1. alpha-P3N5 (C2/c): r2SCAN calculated energy band gap 4.15 eV [expt.: P3N5 (amorphous): optical gap = 5.1 eV (film, approximate value)]
2. TiOBrF (Cmcm): r²SCAN+rVV10 calculated energy band gap 1.46 eV
3. Ba2LaNbO6 (P21/c): HSE06 calculated energy band gap 4.59 eV
4. CsHg3Cd3GeAs3Se12 (R3): HSE06 calculated energy band gap 2.36 eV
5. Gd2Y2O4TeF2 (I4/mmm): HSE06 calculated energy band gap 1.65 eV
6. Cs4Dy3BiS8 (R-3m): HSE06 (remark: 4f levels left out) calculated energy band gap 2.94 eV
7. Hf11C8Cl6 (P3m1): r2SCAN calculated energy band gap 0.00 eV
8. lutetium tungstate (Lu2W3O12) (Pbcn): HSE06 calculated energy band gap 6.23 eV